Formula & Functional & Remark & Result \\
\hline
monoclinic Pd$_7$Se$_2$(001)/orthorhombic InVO$_4$(011) & r²SCAN+rVV10 & this method failed a lab check: work of separation & work of separation 0.98 J/m² \\
P-3m1 PtSe2(0001) on P-3m1 BaMg2Bi2(0001) & r²SCAN+rVV10 & this method failed a lab check: work of separation & work of separation 0.50 J/m² \\
body-centered tetragonal In(101)/hexagonal Ti(0001) & r²SCAN+rVV10 & - & work of separation 2.71 J/m²; shortest distance across 2.69 Å; contact potential -0.67 eV \\
Cmcm La3TaO7(110) on R-3m YOF(0001) & r²SCAN+rVV10 & - & work of separation 0.80 J/m²; shortest distance across 2.19 Å; interface dipole -0.50 eV \\
tetragonal Zr$_3$Si(100)/orthorhombic Sb$_2$S$_3$(100) & r²SCAN+rVV10 & this method failed a lab check: work of separation & work of separation 3.25 J/m² \\
tetragonal Ba$_2$ZrO$_4$(110)/tetragonal CdZnTe$_2$(100) [zincblende (110)] & r²SCAN+rVV10 & - & work of separation 0.66 J/m²; shortest distance across 1.91 Å; interface dipole -0.84 eV \\
PbFCl-type BaHBr(001)/tetragonal InGaAs$_2$(100) [zincblende (110)] & r²SCAN+rVV10 & - & work of separation 0.22 J/m²; shortest distance across 3.13 Å; interface dipole 0.05 eV \\
P63mc CdSe(10-10) on P63mc CdS(10-10) & r²SCAN+rVV10 & - & work of separation 0.99 J/m²; shortest distance across 2.53 Å; interface dipole 0.07 eV \\